First-principles data

compound & space group & system & theory & remark & a$_{iso}$(²⁷Al) [MHz] & axial hyperfine coupling constant b of ²⁷Al with A∥ = a + 2b [MHz] \\
\hline
alpha-Al2O3 & R-3c & F on O's site, charge 0, spin 1/2, about C2 symmetry, nucleus: Al with 6 O at 1.86 to 1.99 Å, 3.51 Å from the atom with the most spin, mean of 2 alike & HSE06 hybrid DFT & this charge is never the stable one; the isotropic part lacks core polarization & 18.6 & 0.60 \\
wurtzite aluminum nitride & - & C-for-N substitution next to a N vacancy (CN–VN), charge +1, spin 1/2, about Cs symmetry, nucleus: Al with 4 N at 1.87 to 1.91 Å, 2.98 Å from the atom with the most spin, mean of 2 alike & r²SCAN on HSE06 geometries & rough, as it's sensitive to the k-mesh; the isotropic part lacks core polarization & 9.32 & 0.62 \\